Calculated properties

interstitial H in amorphous InGaZnO4 of low density (4.75 g/cm³), 168-atom sample no. 7
functional: HISS
remark: a learned potential made the glass; not checked against measurements
charge transition level ε(+1/-1) below the CBM using the lowest-energy site of each charge state (-1 state restricted to the hydride): -0.30 eV
thermodynamic (+1/-1) level measured downwards from the conduction band minimum, with the site optimized separately for each charge state: 0.21 eV